{"formula": "vacancy-compensated Ca-substituted B1-GaN (dopant cation fraction 18.8%, 6.25% of N sites empty)", "case": "σ = 0, single SQS configuration, Ga39Ca9N45", "xc": "r2SCAN+rVV10", "remark": "not checked against measurements", "cell parameter a [Å]": 4.425}